Computed values

Calculations on BaS₂SrTe₂Zr in #63 with r²SCAN (remark: doubtful: the cell and its end members may not have kept one structure) yield a mixing enthalpy with respect to I4/mmm Ba₂ZrS₂Te₂ and I4/mmm Sr₂ZrS₂Te₂ of 4.105 meV per atom.
Calculations on ordered Ba₁.₅Sr₀.₅ZrS₂Te₂ in #38 with PBEsol yield a mixing enthalpy with respect to I4/mmm Ba₂ZrS₂Te₂ and I4/mmm Sr₂ZrS₂Te₂ of 2.145 meV per atom.
With PET-OMat-S+D3(BJ) (machine-learned potential), we obtain for BaSr3Zr2S4Te4 in Amm2 (remark: doubtful: the cell and its end members may not have kept one structure) a mixing enthalpy with respect to I4/mmm Ba₂ZrS₂Te₂ and I4/mmm Sr₂ZrS₂Te₂ of 3.246 meV per atom.